Formula  Symmetry  System  Method  Remark  Result
ZrB2  P6/mmm  Os migration by the vacancy mechanism, on Zr's site, paired with a vacancy of Zr  PBEsol on r2SCAN geometries  the same calculation in r2SCAN missed its lab check; may not be converged with the cell's size  extrinsic diffusion activation energy (fixed vacancy concentration) 4.58 eV
the reaction CH2N* → HCN* + H* on Al-terminated Ni2Al3(10-11)  -  -  harmonic transition-state theory on optB88-vdW//rev-vdW-DF2  the same calculation in rev-vdW-DF2 missed its lab check on barriers  log10(kf/s⁻¹) at 200 °C 1.6; log10(kf/s⁻¹) at 300 °C 3.6; log10(kf/s⁻¹) at 400 °C 5.1; log10(k_rev/s⁻¹) at 300 °C, per site at unit coverages 3.1
TaCl5 on an aminated monoclinic HfO2(001) slab with 3.8 bridging NH2 and 3.8 bridging OH per nm²  -  coverage 0.95 per nm², intact  RPBE-D3//r2SCAN+rVV10  not checked against measurements; partly dissociated, with a bond stretched by over 18%; the surface is metastable, as it has a lower form  ΔE_ads (negative means binding) -1.39 eV
the aqueous cleavage of the Si-N bond of SiF3-N(SiH3)2 (a cluster model of silicon nitride) by F⁻  -  1 further explicit water, etchant at 1 mol/L, associative path  DLPNO-CCSD(T)/CBS//B3LYP-D4 plus ωB97M-V/SMD solvation  this method missed its lab check; with so few waters the separated reactants lie too high, so the etchant seems too reactive  ΔG(isolated reactants → Si–N cleavage TS4) at 25 °C -60.6 kJ mol⁻¹; ΔG of the product complex vs. separated reactants (25 °C) -92.9 kJ mol⁻¹
an O vacancy in amorphous InGaZnO4 of low density (5.24 g/cm³)  -  168-atom sample no. 6  HISS + transition-state theory with r2SCAN prefactors  a learned potential made the glass; not checked against measurements; corrected for the glass's own relaxation  log10 of the pre-exponential factor of the diffusion coefficient in cm²/s, q = +2, from 100 to 400 °C 0.7
a-InGaO (In:Ga = 2:1)  -  O atom (bonded to 2 In and 2 Ga; 3.89 Å from the defect) at an O vacancy (charge +2; the missing O was bonded to 3 In and 1 Ga; nearest metals In at 2.3 Å, Ga at 2.4 Å, In at 2.5 Å, In at 3.2 Å and Ga at 3.5 Å)  HSE06 on r2SCAN geometries  such values missed their lab check; a learned potential made the glass  ¹⁷O QCC (C_Q) 3.16 MHz
ruthenium monosilicide  Pm-3m, cubic  palladium diffusion by exchange with a vacancy, on Si's site, paired with a vacancy of Si  r2SCAN  this method missed its lab check; may not be converged with the cell's size  extrinsic diffusion activation energy (fixed vacancy concentration) 3.34 eV
3C-SiC  F-43m  Au on Si's site, 3C polytype, charge 0, spin 3/2, about Td symmetry, nucleus: Si with 4 C at 1.89 Å, 5.34 Å from the atom with the most spin, mean of 12 alike  PBEsol on HSE06 geometries  -  spin-up minus spin-down electron count in the atom's Voronoi cell 0.001 electrons
clean Y2O3(111), bixbyite (D5_3) structure  -  reaction Y(CH3COO)* + CH3COOH(g) → Y(CH3COO)2* + H* (on O) at a top Y atom (originally bonded to 5 O), 1.94 nm² cell  ωB97M-V//r2SCAN+rVV10  not checked against measurements; a state may be metastable  ΔE of ligand uptake -2.10 eV
diniobium nitride  P-31m, trigonal  iridium incorporated on the nitrogen sublattice, the lowest of the inequivalent sites  PBEsol on r2SCAN geometries  not checked against measurements  heat of solution of iridium (references: bulk Ir, N2) 7.05 eV
heterostructure of SiO2 on 4H-SiC with (11-20) substrate orientation  -  O atom (bonded to 1 C at 1.42 Å and 1 Si at 1.68 Å with an angle of 116°; 1.4 Å from the defect's centre; 0.4 Å into the amorphous SiO2 from the interface) at a Si vacancy (charge +1; spin moment 1 μB; 0.7 Å into the 4H-SiC from the interface) in a stack  HSE06 ΔSCF  atoms' shifts narrowly missed their lab check; one small model of the interface; the mean of any spin-split line; includes a wider rearrangement of the stack; atoms move off their sites  EB(O 1s, with defect) − EB(O 1s, same atom without defect) 0.86 eV
theta-aluminum oxide  -  oxygen vacancy, on the O site with 3 Al neighbours at a mean 1.79 Å, net spin 1 μB at charge +1 and 0 μB at charge 0, in a metastable form at charge +1  HSE06  one charge is never the lowest (negative U)  ΔQ in the one-dimensional configuration coordinate diagram (+1/0) 2.09 amu^½ Å; largest shift in atomic position between the relaxed +1 and 0 charge states 0.22 Å
amorphous In-Ga-Zn-O (In:Ga:Zn = 3:2:1)  -  Zn atom (bonded to 4 O; 3.23 Å from the defect) at an O vacancy (charge 0; the missing O was bonded to 1 In, 1 Ga and 1 Zn; nearest metals Zn at 2.1 Å, In at 2.3 Å, Ga at 2.5 Å, Ga at 2.6 Å and Zn at 3.2 Å)  r2SCAN  not checked against measurements; a learned potential made the glass; with the core hole its sign may differ  initial-state Zn 1s core-level binding energy shift relative to the Zn average in the defect-free film -0.18 eV; initial-state Zn 1s core-level shift (CLS) from the same atom's binding energy in the pristine structure -0.17 eV
asymmetric CSL grain boundary in bcc W (Σ = 27, 35.4°, (1 -4 1)/(-11 -4 5)) with an C interstitial  -  site ranked 26 of 77 from the most stable by a learned potential, 0.78 solute atoms per nm²  PBEsol  not checked against measurements  binding energy relative to the solute's most stable bulk W site, negative when bound -1.72 eV
O at the Σ5 [001] symmetric tilt grain boundary with (310) boundary plane in fcc Al  -  interstitial, 0.99 solute atoms per nm²  r2SCAN + Landauer transport  this method missed its lab check on pure metals' clean boundaries; may not be converged  excess specific resistance relative to the clean boundary 0.063 fΩ m²; specific resistance 0.409 fΩ m²; mean electron reflection probability 37.0 %; area-normalised Landauer conductance, G/A 0.9047 ×10¹⁵ S/m²
gas-phase formation of RuO(NH2)2F2 and HF from RuO(NH2)F3 and NH3 by protonolysis  -  -  transition-state theory with Eckart tunneling on r2SCAN-D4//ωB97X-D3(BJ)  the same calculation in ωB97M-V missed its lab check on rates; overstated, as the saddle lies below the reactants  common logarithm of the high-pressure limiting rate coefficient in cm³ molecule⁻¹ s⁻¹ at 100 °C -10.6; common logarithm of the high-pressure limiting rate coefficient in cm³ molecule⁻¹ s⁻¹ at 200 °C -11.3; common logarithm of the high-pressure limiting rate coefficient in cm³ molecule⁻¹ s⁻¹ at 300 °C -11.7; common logarithm of the high-pressure limiting rate coefficient in cm³ molecule⁻¹ s⁻¹ at 400 °C -12.0
clean Ta(110) surface  -  surface Ta atom (bonded to H and 10 Ta; level with the adsorbate-free surface's top heavy atom; one of 5 alike) beside reacted Si2H6 (split into H2Si2 (on Ta) and 4 × H (on Ta)), coverage 0.81 per nm²  r2SCAN on r2SCAN+rVV10 geometries  other products may be lower  ground-state QTAIM charge of Ta 0.10 e; QTAIM charge of Ta in the presence of the core hole, including the hole's charge -0.61 e; CLS_max − CLS_min for Ta 4f7/2 over like atoms (initial state) 0.27 eV
6-layer stack of BN in Ab Ca Ab Bc Ca Ab stacking  -  sites lettered from the bottom, anions in capitals  optB86b-vdW  not checked against measurements  ⟨φ⟩_2 − ⟨φ⟩_1 (layer averages of the electrostatic potential at the atoms, numbered from the lowest layer) -112.5 mV; ⟨φ⟩_3 − ⟨φ⟩_2 (layer averages of the electrostatic potential at the atoms, numbered from the lowest layer) 141.7 mV; ⟨φ⟩_4 − ⟨φ⟩_3 (layer averages of the electrostatic potential at the atoms, numbered from the lowest layer) 146.3 mV; ⟨φ⟩_5 − ⟨φ⟩_4 (layer averages of the electrostatic potential at the atoms, numbered from the lowest layer) 144.9 mV; ⟨φ⟩_6 − ⟨φ⟩_5 (layer averages of the electrostatic potential at the atoms, numbered from the lowest layer) 117.9 mV
reaction iPr-dad* → CH3CH(CH3)NCHCNCH(CH3)CH3* + H* on Co/Si-terminated CoSi2(110)  -  iPr-dad: 1,4-diisopropyl-1,4-diazabutadiene  optB88-vdW//rev-vdW-DF2  the same calculation in rev-vdW-DF2 missed its lab check  energy barrier for the surface reaction from the adsorbed initial state 0.55 eV; apparent activation barrier, referenced to the gas-phase reactant -2.19 eV
(0001) plane of graphite  -  one impact of a neutral 80 eV Ar atom, incident along the normal, aimed at a point 0.1 Å from the middle of the widest gap between the top atoms, on a line that passes 1.32 Å from C at the top and 1.36 Å from C at the top, slab at 0 K, depths below the host's highest atom, negative above it  r2SCAN molecular dynamics  one trajectory, not a mean  lattice kinetic energy of the slab at time 0.7 fs 0.00 eV; lattice kinetic energy of the slab at time 4 fs 0.00 eV; lattice kinetic energy of the slab at time 7.3 fs 0.03 eV; lattice kinetic energy of the slab at time 10.8 fs 0.91 eV; lattice kinetic energy of the slab at time 13.1 fs 3.74 eV; lattice kinetic energy of the slab at time 14.9 fs 7.07 eV
interstitial H in amorphous In-Hf oxide (In:Hf = 5:1)  -  155-atom sample no. 5, Fermi level at the conduction band minimum, against ½H2  r2SCAN  a learned potential made the glass; not checked against measurements  site-minimum formation energy, charge +1 -1.03 eV; formation energy E_f at the most favorable site for charge -1, with the -1 state restricted to the hydride 0.88 eV; formation energy at the energetically preferred site for a hydroxyl beside a pair of trapped electrons, net charge -1 0.47 eV
P21/c Hf0.5Zr0.5O2 with 6.25% of the cations replaced by Ge and 6.25% by Ce  -  stress-free, one quasi-random Hf14Zr14Ge2Ce2O64 cell  LDA  not checked against measurements  calculated band gap (counting any defect levels) 2.32 eV
Si vacancy near the Si4O5N2/Si(001) interface  -  1.0 Å into the Si from interface 1  TASK  one site in one model; the same calculation in HSE06 missed its lab check  defect level (+1/0) above EV of silicon 0.18 eV
a shorted capacitor of polar (Pca21) ZrO2 (001) between W(110) electrodes  -  8 cation planes thick, bcc W strained to fit the film, abrupt single-domain model, polarization counted from cubic fluorite, with 1/2 O added for each outermost cation at its top interface, polarized toward the top interface, planes counted from the interface that the polarization points away from  r2SCAN+rVV10  not checked against measurements  N(EF) in cation plane 7 0.0047 per eV per cation; N(EF) in cation plane 8 0.087 per eV per cation
a-SiO2 with 4.1 surface OH sites per nm²  -  band of the Si-O stretch of OH bonded to Si (mixed with the motion of the slab's own bonds; the 2nd highest in wavenumber of 3 such; 2 modes per cell) at the reacting site after the step O-H* + HfCl4 → O-HfCl3* + HCl, 1.5 nm² cell  r2SCAN+rVV10  such values missed their lab check in r2SCAN+rVV10; one small patch, and a learned potential made the glass; the product may have lower forms  lower end of the band's harmonic frequency range 970 cm⁻¹; harmonic vibrational frequency of the band's highest mode 1001 cm⁻¹; harmonic vibrational frequency for an electric field normal to the surface 989 cm⁻¹; harmonic vibrational wavenumber for polarisation in the surface plane 970 cm⁻¹
amorphous In-Ga oxide (In:Ga = 1:5)  -  Ga atom (neighbours O at 1.81, 1.83, 1.83 and 1.88 Å; nearest metal Ga at 2.99 Å; 2.67 Å from the defect) at interstitial H (charge +1; as a hydroxyl; nearest metals Ga at 2.4 Å, Ga at 2.5 Å, Ga at 2.7 Å, Ga at 2.7 Å and In at 3.5 Å)  r2SCAN ΔSCF  not checked against measurements; a learned potential made the glass; includes a lasting rearrangement of the glass; without the cell's charged background, about 0.2 eV higher per unit of positive charge  EB(Ga 2p) − ⟨EB(Ga 2p, defect-free film)⟩ -0.12 eV
bare Ir(111)  -  Ni atom (in C3NiO3; bonded to 3 C, and to 3 Ir of the surface) of the adsorbed product of the step Ni(CO)4 → Ni(CO)3* + CO*, coverage 0.98 per nm²  RPBE ΔSCF on r2SCAN+rVV10 geometries  not checked against measurements; the product may have lower forms; less sure for a transition metal in a compound  Ni 2p3/2 BE shift from Ni with 4 bonded C neighbors in Ni(CO)4 vapor (WF of the adsorbate-free surface added) -3.32 eV
SF6 adsorbed on bare Cu(100)  -  coverage 0.99 per nm², reacted: split into SF3 (unbound) and 3 × F (on Cu), 3 S-F bonds opened  rev-vdW-DF2  the same calculation in r2SCAN+rVV10 missed its lab check; other products may be lower  reactive chemisorption energy, gas-phase reference (negative = exothermic) -2.56 eV
amorphous Ga2O3  -  Ga atom (bonded to 4 O; 2.90 Å from the defect) at interstitial H (charge -1; as H on metal; nearest metals Ga at 1.6 Å, Ga at 2.8 Å, Ga at 2.9 Å, Ga at 3.0 Å and Ga at 3.2 Å)  HSE06 on r2SCAN geometries  such values missed their lab check; a learned potential made the glass; usually not the lowest form at this charge  ⁷¹Ga QCC (C_Q) 35.0 MHz
intermediate species in the vapor-phase ligand exchange of YCl3 with SiH2Cl2 producing YHCl2 and SiHCl3  -  singlet, with both the old and the new bonds  PBE0-D3(BJ)//ωB97X-D3(BJ)  not checked against measurements  enthalpy at 298 K with respect to the infinitely separated reactants 31.3 kJ mol⁻¹
chlorine-terminated Si0.5Ge0.5 (100) in the 2×1 reconstruction with singly capped dimer atoms  -  one impact of a neutral 25 eV Xe atom, incident along the normal, aimed at a point 0.1 Å from the highest Si atom, on a line that passes 0.64 Å from Cl 1.9 Å above the top and 0.10 Å from Si at the top, slab at 0 K  PBEsol on r2SCAN geometries  not checked against measurements; one trajectory, not a mean  energy of the relaxed post-impact slab and all outgoing species at rest, relative to the initial slab plus the isolated projectile 4.93 eV
perovskite SrZrO3 with 1 W for Zr and 1 Sr vacancy in 8 formula units  -  lowest arrangement found, stress-free, space group P1, pseudocubic axes a ≤ b ≤ c, single domain at 0 K and fixed strain  r2SCAN+rVV10 with PBEsol's Born charges and ε∞  this method missed its lab check; the cell is polar, so this may be a frozen ferroelectric's response  minimum principal static relative permittivity 34.2; intermediate principal static dielectric constant 44.9; ε_static (largest eigenvalue) 49.9